wurtzite Al$_{0.67}$Sc$_{0.33}$N(0001) film sandwiched between two Mo(110) electrodes under short-circuit boundary conditions, 8 cation planes thick, ordered alloy with zigzag chains of the rarer cation, bcc Mo strained to fit the film, abrupt single-domain model, with 1 N added for each outermost cation at its top interface, polarized away from the top interface / PBEsol with a finer k-mesh on r2SCAN+rVV10 geometries (remark: not checked against measurements; an electrode reconstructed; includes any change in the interface's reconstruction) / ΔE(stoichiometric → N-rich interface), with N taken from N$_{2}$ at 0 K, uncorrected: -0.73 eV per N added
a shorted capacitor of wurtzite Al0.67Sc0.33N (0001) between Pt(111) electrodes, 8 cation planes thick, ordered alloy with zigzag chains of the rarer cation, fcc Pt strained to fit the film, abrupt single-domain model, with 1/3 N added for each outermost cation at its top interface, polarized away from the top interface / LDA on r2SCAN+rVV10 geometries (remark: not checked against measurements; includes any change in the interface's reconstruction) / ΔE(stoichiometric → N-rich interface), with N taken from N$_{2}$ at 0 K, uncorrected: 0.26 eV per N added